Computed values

V_O defect in amorphous InGaZnO4, realization no. 8 of the 168-atom cell
functional: DD-PBE0 + transition-state theory with r2SCAN prefactors
remark: a learned potential made the glass; not checked against measurements; corrected for the glass's own relaxation; a lower path may be missing
Ea from an Arrhenius fit of the defect diffusivity over 100–400 °C, charge state +2: 1.45 eV
log D0 (base 10, D0 in cm²/s) from the Arrhenius relation D = D0 exp(-Ea/kT), q = +2, 100 to 400 °C: -1.2

an O vacancy in amorphous In-Ga-Zn oxide (In:Ga:Zn = 2:1:1), 171-atom sample no. 8
functional: r2SCAN + transition-state theory
remark: a learned potential made the glass; not checked against measurements
Ea from an Arrhenius fit of the defect diffusivity over 100–400 °C, charge state +2: 1.59 eV
log D0 (base 10, D0 in cm²/s) from the Arrhenius relation D = D0 exp(-Ea/kT), q = +2, 100 to 400 °C: -2.1

oxygen vacancy in amorphous In–Ga–O (In:Ga = 3:1), realization no. 6 of the 180-atom cell
functional: r2SCAN + transition-state theory
remark: a learned potential made the glass; not checked against measurements; corrected for the glass's own relaxation
Ea from an Arrhenius fit of the defect diffusivity over 100–400 °C, charge state +2: 1.25 eV
log D0 (base 10, D0 in cm²/s) from the Arrhenius relation D = D0 exp(-Ea/kT), q = +2, 100 to 400 °C: -0.6

an O vacancy in amorphous Ga-Zn oxide (Ga:Zn = 1:1), 162-atom sample no. 5
functional: DD-PBE0 + transition-state theory with r2SCAN prefactors
remark: a learned potential made the glass; not checked against measurements; the highest saddle's energy is only estimated; a lower path may be missing
Ea from an Arrhenius fit of the defect diffusivity over 100–400 °C, charge state +2: 1.55 eV
log D0 (base 10, D0 in cm²/s) from the Arrhenius relation D = D0 exp(-Ea/kT), q = +2, 100 to 400 °C: -1.5

H_i in a-In-Ga-Zn-O (In:Ga:Zn = 1:1:2), realization no. 3 of the 162-atom cell
functional: HSE06 + transition-state theory with r2SCAN prefactors
remark: a learned potential made the glass; the activation energy is too high, to judge by measurements
Ea from an Arrhenius fit of the defect diffusivity over 100–400 °C, charge state +1: 1.03 eV
log D0 (base 10, D0 in cm²/s) from the Arrhenius relation D = D0 exp(-Ea/kT), q = +1, 100 to 400 °C: -1.5

interstitial H in amorphous In-Zn-O with an In/Zn atomic ratio of 2/1, realization no. 4 of the 168-atom cell
functional: DD-PBE0 + transition-state theory with r2SCAN prefactors
remark: a learned potential made the glass; the activation energy is too high, to judge by measurements
Ea from an Arrhenius fit of the defect diffusivity over 100–400 °C, charge state +1: 1.35 eV
log D0 (base 10, D0 in cm²/s) from the Arrhenius relation D = D0 exp(-Ea/kT), q = +1, 100 to 400 °C: -1.5

oxygen vacancy in 1:1:4 amorphous In-Ga-Zn oxide (In:Ga:Zn cation ratio), sample-averaged
functional: r2SCAN + transition-state theory
remark: a learned potential made the glass; not checked against measurements
Ea from an Arrhenius fit of the defect diffusivity over 100–400 °C, charge state +2: 1.39 eV

interstitial H in amorphous In-Ga oxide (In:Ga = 1:1), 180-atom sample no. 6
functional: DD-PBE0 + transition-state theory with r2SCAN prefactors
remark: a learned potential made the glass; the activation energy is too high, to judge by measurements
Ea from an Arrhenius fit of the defect diffusivity over 100–400 °C, charge state +1: 1.45 eV
log D0 (base 10, D0 in cm²/s) from the Arrhenius relation D = D0 exp(-Ea/kT), q = +1, 100 to 400 °C: -1.1